r2SCAN meta-GGA predicts that FeRu2Ta3 (space group P4/mmm) has a formation energy of -0.3 eV/atom. r2SCAN meta-GGA predicts that RuIrZn6 (space group Pmm2) has a formation energy of -0.2 eV/atom. r2SCAN meta-GGA predicts that Ir6PuSi4 (space group P-6m2) has a formation energy of -0.9 eV/atom. r2SCAN+rVV10 predicts that Cl5Cs2NbS (space group I4mm) has a formation energy of -1.9 eV/atom.